Computed values

| Formula | Symmetry | System | Functional | Magnetization M [μB per atom] |
|---|---|---|---|---|
| FeNi3Pd3Pt | P-4m2 | in the unit cell of FeCo3PtNi3 | r2SCAN | 0.78 |